rubidium lithium cerium selenide Rb₃LiCe₂Se₆ (C2/m, no. 12) / r²SCAN+rVV10 shifted to the HSE06 gap / calculated onset above band gap 0.14 eV / onset of direct absorption at 10 per μm 2.24 eV / direct absorption at 589 nm 0.17 per μm / efficiency of an ideal solar cell 0.5 μm thick by direct absorption 18.3 %
12R-PbI₂ (R3̄m, no. 166) / r²SCAN shifted to the HSE06 gap with spin–orbit coupling / calculated onset above band gap 0.05 eV / onset of direct absorption at 10 per μm 2.67 eV / direct absorption at 589 nm 0.86 per μm / efficiency of an ideal solar cell 0.5 μm thick by direct absorption 19.5 %
thallium cadmium neptunium sulfide Tl₂CdNpS₄ (P2/m, no. 10) / r²SCAN+rVV10 shifted to the HSE06 gap / calculated onset above band gap 0.26 eV / onset of direct absorption at 10 per μm 2.88 eV / direct absorption at 589 nm 3.1 per μm / efficiency of an ideal solar cell 0.5 μm thick by direct absorption 20.0 %
cesium rubidium titanium telluride CsRbTiTe₃ (C2/m, no. 12) / r²SCAN+rVV10 shifted to the HSE06 gap / calculated onset above band gap 0.27 eV / onset of direct absorption at 10 per μm 2.42 eV / direct absorption at 589 nm 4.2 per μm / efficiency of an ideal solar cell 0.5 μm thick by direct absorption 24.7 %
RbTlPbBr6 (P312) / r²SCAN+rVV10 shifted to the HSE06 gap / calculated onset above band gap 0.35 eV / onset of direct absorption at 10 per μm 3.37 eV / direct absorption at 589 nm 0.00 per μm / efficiency of an ideal solar cell 0.5 μm thick by direct absorption 6.8 %
rubidium tin sulfide RbSnS₃ (P1̄, no. 2) / r²SCAN+rVV10 shifted to the HSE06 gap / calculated onset above band gap 0.26 eV / onset of direct absorption at 10 per μm 3.40 eV / direct absorption at 589 nm 0.00 per μm / efficiency of an ideal solar cell 0.5 μm thick by direct absorption 6.0 %
Ta₂Ru₃Sn₂ intermetallic (R3m, no. 160) / r²SCAN shifted to the HSE06 gap / calculated onset above band gap 0.66 eV / onset of direct absorption at 10 per μm 1.80 eV / direct absorption at 589 nm 42 per μm / efficiency of an ideal solar cell 0.5 μm thick by direct absorption 14.7 %
MnPt3Se8 (R-3m) / r²SCAN+rVV10 shifted to the HSE06 gap / calculated onset above band gap 0.77 eV / onset of direct absorption at 10 per μm 1.45 eV / direct absorption at 589 nm 44 per μm / efficiency of an ideal solar cell 0.5 μm thick by direct absorption 0.4 %
CaMgAsI (R3̄m, no. 166) / r²SCAN+rVV10 shifted to the HSE06 gap / calculated onset above band gap 0.93 eV / onset of direct absorption at 10 per μm 3.80 eV / direct absorption at 589 nm 0.00 per μm / efficiency of an ideal solar cell 0.5 μm thick by direct absorption 1.1 %
barium arsenide BaAs (P6̄m2, no. 187) / r²SCAN+rVV10 shifted to the HSE06 gap / calculated onset above band gap 0.59 eV / onset of direct absorption at 10 per μm 2.35 eV / efficiency of an ideal solar cell 0.5 μm thick by direct absorption 15.9 %
PtSeS (P2₁/m, no. 11) / r²SCAN+rVV10 shifted to the HSE06 gap / calculated onset above band gap 0.53 eV / onset of direct absorption at 10 per μm 1.66 eV / direct absorption at 589 nm 44 per μm / efficiency of an ideal solar cell 0.5 μm thick by direct absorption 14.2 %
potassium magnesium arsenide KMg₄As₃ (R3̄m, no. 166) / r²SCAN+rVV10 shifted to the HSE06 gap / calculated onset above band gap 0.40 eV / onset of direct absorption at 10 per μm 3.07 eV / direct absorption at 589 nm 1.4 per μm / efficiency of an ideal solar cell 0.5 μm thick by direct absorption 21.5 %
CsAg3S2 (C2/m) / r²SCAN shifted to the HSE06 gap / calculated onset above band gap 0.07 eV / onset of direct absorption at 10 per μm 2.61 eV / direct absorption at 589 nm 6.4 per μm / efficiency of an ideal solar cell 0.5 μm thick by direct absorption 30.5 %
Cs2FeCuH6 (P-3m1) / r²SCAN shifted to the HSE06 gap / calculated onset above band gap 0.22 eV / onset of direct absorption at 10 per μm 2.86 eV / direct absorption at 589 nm 0.00 per μm / efficiency of an ideal solar cell 0.5 μm thick by direct absorption 8.3 %
magnesium gallium sulfide MgGa₂S₄ (R3̄m, no. 166) / r²SCAN+rVV10 shifted to the HSE06 gap / calculated onset above band gap 0.93 eV / onset of direct absorption at 10 per μm 4.43 eV / direct absorption at 589 nm 0.00 per μm / efficiency of an ideal solar cell 0.5 μm thick by direct absorption 7.3 %
C₁₃H₁₂MnN₈ (P1̄, no. 2) / r²SCAN+rVV10 shifted to the HSE06 gap / calculated onset above band gap 0.09 eV / onset of direct absorption at 10 per μm 3.62 eV / direct absorption at 589 nm 0.045 per μm / efficiency of an ideal solar cell 0.5 μm thick by direct absorption 10.7 %
barium gallium selenide BaGa₄Se₇ (Pmn2₁, no. 31) / r²SCAN+rVV10 shifted to the HSE06 gap / calculated onset above band gap 0.25 eV / onset of direct absorption at 10 per μm 3.32 eV / direct absorption at 589 nm 0.00 per μm / efficiency of an ideal solar cell 0.5 μm thick by direct absorption 4.8 %
mercury ruthenium fluoride HgRuF₆ (P1̄, no. 2) / r²SCAN shifted to the HSE06 gap / calculated onset above band gap 0.06 eV / onset of direct absorption at 10 per μm 2.45 eV / direct absorption at 589 nm 2.9 per μm / efficiency of an ideal solar cell 0.5 μm thick by direct absorption 15.8 %
C₁₈H₄N₂O₄ (P2₁/c, no. 14) / r²SCAN+rVV10 shifted to the HSE06 gap / calculated onset above band gap 0.11 eV / onset of direct absorption at 10 per μm 3.06 eV / direct absorption at 589 nm 0.00 per μm / efficiency of an ideal solar cell 0.5 μm thick by direct absorption 11.6 %
sodium copper zirconium telluride NaCuZrTe₃ (Pnma, no. 62) / r²SCAN+rVV10 shifted to the HSE06 gap / calculated onset above band gap 0.22 eV / onset of direct absorption at 10 per μm 1.28 eV / direct absorption at 589 nm 22 per μm / efficiency of an ideal solar cell 0.5 μm thick by direct absorption 13.8 %
chromium vanadium oxide CrVO₄ (P2₁, no. 4) / r²SCAN+U shifted to the HSE06 gap / calculated onset above band gap 0.16 eV / onset of direct absorption at 10 per μm 2.43 eV / direct absorption at 589 nm 0.00 per μm / efficiency of an ideal solar cell 0.5 μm thick by direct absorption 17.3 %
bismuth chromium protactinium oxide BiCrPaO₆ (P3̄1c, no. 163) / r²SCAN shifted to the HSE06 gap / calculated onset above band gap 0.10 eV / onset of direct absorption at 10 per μm 1.78 eV / direct absorption at 589 nm 0.81 per μm / efficiency of an ideal solar cell 0.5 μm thick by direct absorption 24.8 %
copper cobalt chromium oxide CuCoCrO₄ (P4₁22, no. 91) / r²SCAN+U shifted to the HSE06 gap / calculated onset above band gap 0.09 eV / onset of direct absorption at 10 per μm 1.82 eV / direct absorption at 589 nm 29 per μm / efficiency of an ideal solar cell 0.5 μm thick by direct absorption 30.1 %
thallium copper selenide TlCu₃Se₂ (C2/m, no. 12) / r²SCAN shifted to the HSE06 gap / calculated onset above band gap 0.33 eV / onset of direct absorption at 10 per μm 1.55 eV / direct absorption at 589 nm 21 per μm / efficiency of an ideal solar cell 0.5 μm thick by direct absorption 20.0 %